First-principles data

tetragonal ZnSnPb₂Te₄ (P4/mmm), at p = 4 GPa by vdW-DF-C09 => density of states within about 0.2 eV of the Fermi level 0.194 states/eV per atom